Calculated properties

polar orthorhombic (Pca21) ZrO2 with V on 12.5% of the cation sites and compensating vacancies on 3.12% of the cation sites (stress-free, one quasi-random Zr27V4O64 cell, uniform polarization reversal with the polar and spacer layers swapping roles) was studied in GGA-PBEsol (remark: the same calculation in r2SCAN+rVV10 missed its lab check; real films switch at far lower fields), where its E_c (intrinsic, max. path slope, forward) equals 10.0 MV/cm and its intrinsic coercive field from the maximum slope of the switching path, backward equals 7.9 MV/cm. Within r²SCAN+rVV10, La,Ge-codoped polar orthorhombic (Pca2_1) Hf₀.₅Zr₀.₅O₂ with La on 6.25% and Ge on 3.12% of the cation sites and compensating vacancies on 1.56% of the O sites (zero pressure, single Zr₁₅Hf₁₄La₂GeO₆₃ SQS realization, uniform (no nucleation or domain walls) switching via Pbcm with through-plane O displacement past the cations) (remark: this method missed its lab check; real films switch at far lower fields) is found to have an E_c (intrinsic, max. path slope, forward) of 12.3 MV/cm and an intrinsic coercive field from the maximum slope of the switching path, backward of 15.9 MV/cm. polar o-ZrO₂ with 6.25% of the cations replaced by Ce ((001) film, -1% biaxial strain, Zr₃₀Ce₂O₆₄ SQS cell, homogeneous polarization switching via Pbcm with O crossing the cation planes) was studied in LDA (remark: the same calculation in r2SCAN+rVV10 missed its lab check; real films switch at far lower fields), where its E_c (intrinsic, max. path slope, forward) equals 16.3 MV/cm and its intrinsic coercive field from the maximum slope of the switching path, backward equals 17.1 MV/cm. Within GGA-PBEsol, HfO₂ (polar orthorhombic Pca2₁) doped with Sr on 3.12% of the cation sublattice and charge-balanced by vacancies on 1.56% of O sites ((001) film, -3% biaxial strain, Hf₃₁SrO₆₃ SQS cell, homogeneous polarization switching with polar and spacer layers interchanged) (remark: the same calculation in r2SCAN+rVV10 missed its lab check; real films switch at far lower fields) is found to have an E_c (intrinsic, max. path slope, forward) of 15.3 MV/cm and an intrinsic coercive field from the maximum slope of the switching path, backward of 14.2 MV/cm. Within r²SCAN+rVV10, Si-doped polar orthorhombic (Pca2_1) HfO₂ with Si on 3.12% of the cation sites and uncompensated vacancies on 3.12% of the O sites (zero external stress, one special quasi-random Hf₃₁SiO₆₂ cell, domain-wall-free switching with interchange of the spacer and polar layers) (remark: this method missed its lab check; real films switch at far lower fields) is found to have an E_c (intrinsic, max. path slope, forward) of 18.8 MV/cm and an intrinsic coercive field from the maximum slope of the switching path, backward of 11.0 MV/cm. Si-doped polar orthorhombic (Pca2_1) HfO₂ with Si on 6.25% of the cation sites and uncompensated vacancies on 1.56% of the O sites (zero external stress, one special quasi-random Hf₃₀Si₂O₆₃ cell, domain-wall-free switching with interchange of the spacer and polar layers) was studied in GGA-PBEsol (remark: the same calculation in r2SCAN+rVV10 missed its lab check; another path to the same state is lower; real films switch at far lower fields), where its E_c (intrinsic, max. path slope, forward) equals 12.8 MV/cm and its intrinsic coercive field from the maximum slope of the switching path, backward equals 9.0 MV/cm. polar o-HfO₂ with 6.25% of the cations replaced by Ti ((111) film, 0% biaxial strain, Hf₃₀Ti₂O₆₄ SQS cell, homogeneous polarization switching with polar and spacer layers interchanged) was studied in r²SCAN (remark: the same calculation in r2SCAN+rVV10 missed its lab check; real films switch at far lower fields), where its E_c (intrinsic, max. path slope, forward) equals 9.4 MV/cm and its intrinsic coercive field from the maximum slope of the switching path, backward equals 9.3 MV/cm. Al- and Ta-codoped o-HfO₂ (Pca2₁), Al at 3.12% and Ta at 3.12% of the cation sublattice (zero pressure, single Hf₃₀AlTaO₆₄ SQS realization, uniform (no nucleation or domain walls) switching via Pbcm with through-plane O displacement past the cations) was studied in r²SCAN (remark: the same calculation in r2SCAN+rVV10 missed its lab check; real films switch at far lower fields), where its E_c (intrinsic, max. path slope, forward) equals 16.9 MV/cm and its intrinsic coercive field from the maximum slope of the switching path, backward equals 16.6 MV/cm.